Simulation summary

crystal, case, method, remark, "trap energy ET − EV for the 0/-1 transition, with respect to the GaN valence band [eV]"
interface-adjacent H interstitial in the Si3N4/GaN(1-100) heterostructure, "5.8 Å into the GaN from interface 2, bonded to 1 Ga + 1 N at charge +1, bonded to 3 Ga at charge -1", TASK, "one site in one model; a metastable level in HSE06; the H stays a proton, with its electrons on the stack's own atoms; the same calculation in HSE06 missed its lab check", 1.42